[HSE] GaRhV6 (space group Pm-3), neutral missing Rh atom, supercell size: 32 atoms, reference: pure elements (remark: doubtful: it includes the strain energy of another functional's geometry): defect formation enthalpy ΔHf = 5.23 eV